{"compound": "ZrPb6O8", "space_group": "No. 14", "method": "r2SCAN meta-GGA", "E_form [eV per atom]": -1.72}
{"compound": "Pt3CdO6", "space_group": "No. 65", "method": "r2SCAN meta-GGA", "E_form [eV per atom]": -0.84}
{"compound": "GaGeSe", "space_group": "No. 166", "method": "r2SCAN+D4", "E_form [eV per atom]": -0.45}
{"compound": "TiLa2O5", "space_group": "No. 62", "method": "HSE06+D3", "E_form [eV per atom]": -3.57}
{"compound": "KTl5O3", "space_group": "P31m", "method": "r2SCAN meta-GGA", "E_form [eV per atom]": -0.82}
{"compound": "ordered Hf0.5Zr0.5SeS2", "space_group": "No. 6", "method": "r2SCAN+rVV10", "E_form [eV per atom]": -1.36}
{"compound": "ZnFe4Nb3Sb4", "space_group": "No. 160", "method": "r2SCAN meta-GGA", "E_form [eV per atom]": -0.09}
{"compound": "FeCuTeSe", "space_group": "No. 25", "method": "r2SCAN meta-GGA", "E_form [eV per atom]": -0.21}
{"compound": "Na3CaFe2P3O12", "space_group": "No. 12", "method": "r2SCAN+U", "E_form [eV per atom]": -2.51}
{"compound": "LiGa2SnSb", "space_group": "P-4m2", "method": "r2SCAN meta-GGA", "E_form [eV per atom]": -0.26}
{"compound": "strontium tellurite", "space_group": "No. 60", "method": "r2SCANh", "E_form [eV per atom]": -2.07}
{"compound": "Mo3P2Te2", "space_group": "No. 160", "method": "r2SCAN+D4", "E_form [eV per atom]": -0.51}